Calculated properties

compound & symmetry & case & method & remark & result \\
\hline
IPbTeTl & R3m & - & rSCAN & - & formation energy -0.64 eV/atom \\
NbW3Ti2C3 & P3m1 & on the lattice of NbW3Mo2C3 & r2SCAN meta-GGA & - & ρ(300 K) 31.2 μΩ·cm \\
Mg5S2Te4Zn & P3m1 & - & GGA-PBEsol & - & computed band gap 1.55 eV \\
NiTe & R-3m & - & r2SCAN+rVV10 & - & mean density of states in a window of roughly ±0.2 eV centred on EF 0.663 states/eV per atom; mean magnitude of the group velocity on the Fermi surface 5.127 10⁵ m/s \\
KRbTl2O2 & Cm & -0.8% biaxial strain in the (010) plane & r2SCAN+D3(BJ) & without LO-TO splitting & highest Γ-point phonon frequency 379 1/cm \\
Bi2Li2MgZn & P-4m2 & - & r2SCAN meta-GGA & - & min. optical phonon freq. at Γ (imag. as negative) 45.21 1/cm \\
Cu3In2 & C2/m & - & GGA-PBEsol & - & min. optical phonon freq. at Γ (imag. as negative) 74.40 1/cm \\
Ga5P3Sb2 & R3m & +2% biaxial strain in the (11-20) plane & PET-OMat-S (machine-learned potential) & without LO-TO splitting & highest Γ-point phonon frequency 333 1/cm \\
CsLi2O4RbZn2 & C222 & [001] axis strained uniaxially by -2% & r2SCAN+D3(BJ)-ATM & - & computed minimum direct band gap 3.148 eV \\
Ba5Bi2OSe & P4/mmm & lattice fixed to that of Ba5Bi2OTe & GGA-PBEsol & - & min. optical phonon freq. at Γ (imag. as negative) -86.71 1/cm \\
AuZn3 & Pm-3m & lattice fixed to that of AuNi3 & HISS & - & mean density of states in a window of roughly ±0.2 eV centred on EF 0.155 states/eV per atom; mean magnitude of the group velocity on the Fermi surface 17.21 10⁵ m/s \\
InAl3N3As & R3m & +1.5% biaxial strain in the (0001) plane & r2SCAN meta-GGA & - & mean density of states in a window of roughly ±0.2 eV centred on EF 0.087 states/eV per atom; average of the two in-plane principal stresses (tension taken as positive) 3.418 GPa \\
InIrZnZr & F-43m & [110] axis strained uniaxially by -1% & r2SCAN meta-GGA & doubtful: differences from other cells or methods may come from unequal k-meshes, smearings or other settings & min. optical phonon freq. at Γ (imag. as negative) 96.24 1/cm \\
Rb3OI & Pm-3m & - & r2SCAN meta-GGA & - & average volume per atom 34.8 Å3/atom \\
Cu2GaBSe4 & I-4 & - & DFT-LDA & - & computed minimum direct band gap 0.772 eV \\
Be3MgTe4 & P-43m & - & SCAN0 & - & average volume per atom 24.8 Å3/atom \\